Calculations on the gas-phase DEA channel BCl2(OSiH3) + e⁻ → BCl2 + SiH3O⁻ with PBE0-D3(BJ)//ωB97X-D3(BJ) (remark: not checked against measurements) yield a thermochemical threshold at 0 K of 3.14 eV.
With detailed balance with unit sticking on rev-vdW-DF2, we obtain for atomic F adsorbed on Si-terminated ZrSi2(021) (axes c < a < b) (remark: this method missed its lab check on binding energies) a log10 of the desorption rate constant in s⁻¹ at 200 °C of -42.0, a log10 of the desorption rate constant in s⁻¹ at 300 °C of -32.1 and a log10 of the desorption rate constant in s⁻¹ at 400 °C of -25.2.